First-principles data

Within rVV10, trigonal ZrLi2F6 is found to have a formation energy per atom of -3.6 eV/atom.